MgBeO2 in Cm | GGA-PBE | average distance from Be to its 4 nearest neighbors: 1.739 Å | average distance from Mg to its 4 nearest neighbors: 1.939 Å